First-principles data

Within transition-state theory on rev-vdW-DF2//r2SCAN+rVV10 (no better than guessing on published processes), the initial uptake of WF6 with no inhibitor on clean W(110) vs. amorphous SiO₂ with 4.1 OH/nm² (p_precursor = 10 Pa) (remark: this method missed its lab check on sticking probabilities; first steps on ideal surfaces, not a film's selectivity; one patch of a glass that a learned potential made; the slab has a lower form; this approach missed its lab check on selectivity) is found to have a log10 of the uptake rate on W(110) over that on SiO2 (250 °C) of 7.2, a log10 of the uptake rate on W(110) over that on SiO2 (400 °C) of 6.7 and a log10 of the uptake rate on W(110) over that on SiO2 (550 °C) of 6.3.